According to SevenNet-0 (machine-learned potential), TaNbMoP3 (R3) has a c<sub>44</sub> of 94.88 GPa, a VRH Poisson's ratio of 0.328, a polycrystalline longitudinal sound velocity of 5.855 km/s, a shear sound speed (polycrystalline) of 2.961 km/s and a θ<sub>D</sub>^el of 396.1 K.